Compound & Symmetry & experiment & Theory & Remark & Result \\
\hline
ZnAl₂TeSe₃ & P1, triclinic & - & r²SCAN and r²SCAN+rVV10 & signs depend on the cell's orientation & purely electronic Pockels coefficient r41 -2.05 pm/V; purely electronic Pockels coefficient r52 -2.05 pm/V; purely electronic Pockels coefficient r63 -2.07 pm/V; purely electronic Pockels coefficient r11 -0.42 pm/V; purely electronic Pockels coefficient r53 -0.35 pm/V; purely electronic Pockels coefficient r23 -0.42 pm/V \\
nickel chromium fluoride (NiCrF₆) & R3̄, rhombohedral & - & r²SCAN+U & - & magnetic moment per atom 0.00 μB per atom \\
calcium aluminum oxide (Ca₃Al₂O₆) & I4/mmm, tetragonal & Ca3Al2O6 (Pa-3): refractive index = 1.71 (at 589 nm, 298 K) & r2SCAN & - & electronic part of the relative permittivity (εel) 3.38; ionic contribution to the dielectric constant 12.2; refractive index n 1.84; refractive index anisotropy (Δn) 0.028; reflectance in the transparent region below the gap 0.087; electronic polarizability 13.3 Å³ per formula unit \\
cesium chromium sulfide (CsCr₅S₈) & C2/m, monoclinic & - & r2SCAN & - & magnetic moment per atom 0.00 μB per atom \\